Simulation summary

crystal, system, theory, remark, Bader charge of the reacting C atom at the transition state [e]
ruthenium (0001) with 100% of its fcc hollows filled by adsorbed H, "reaction Ru(dmbd)(CO)3 → Ru(dmbd)(CO)2* + CO* (Ru(dmbd)(CO)3 = tricarbonyl(2,3-dimethylbutadiene)ruthenium), simulation cell cross-section 1.01 nm²", r2SCAN+rVV10, the saddle may be that of another motion, 0.97